Calculated properties

[DD-PBE0 on HSE06 geometries] 4H-SiC (space group P63mc), vacancy of C next to a vacancy of Si, 4H polytype, charge -3, spin 1/2, on the hexagonal site of C and the quasi-cubic site of Si, about Cs symmetry, nucleus: Si with 3 C at 1.90 to 1.95 Å, 3.06 Å from the atom with the most spin, mean of 2 alike (remark: the isotropic part lacks core polarization): ²⁹Si Fermi contact term = -60.5 MHz, anisotropic ²⁹Si hyperfine constant b (A∥ = a + 2b) = -9.49 MHz
[r2SCAN on HSE06 geometries] diamond cubic Si (space group Fd-3m), Au on Si's site next to interstitial H, charge -1, spin 1/2, about C1 symmetry, nucleus: Si with 3 Si at 2.32 to 2.34 Å, 1 H at 2.40 Å and 1 Au at 2.41 Å, 4.08 Å from the atom with the most spin (remark: rough, as it's sensitive to the k-mesh; the isotropic part lacks core polarization): ²⁹Si Fermi contact term = 25.6 MHz, anisotropic ²⁹Si hyperfine constant b (A∥ = a + 2b) = 1.76 MHz
[HSE06] β-Si3N4 (space group P63/m), Al on Si's site, charge 0, spin 1/2, about Cs symmetry, nucleus: Si with 4 N at 1.73 to 1.74 Å, 4.25 Å from the atom with the most spin, mean of 2 alike (remark: the isotropic part lacks core polarization): ²⁹Si Fermi contact term = 1.43 MHz, anisotropic ²⁹Si hyperfine constant b (A∥ = a + 2b) = -0.16 MHz
[r2SCAN on HSE06 geometries] α-quartz SiO2 (space group P3221), C on Si's site next to Ge on Si's site, charge +1, spin 1/2, about C1 symmetry, nucleus: Si with 4 O at 1.60 to 1.66 Å, 1.66 Å from the atom with the most spin (remark: the isotropic part lacks core polarization): ²⁹Si Fermi contact term = 41.0 MHz, anisotropic ²⁹Si hyperfine constant b (A∥ = a + 2b) = -0.78 MHz